intermetallic YSc5Rh4 (P4/mmm, #123) / DFT (r2SCAN) / V/N: 19.0 Å³/atom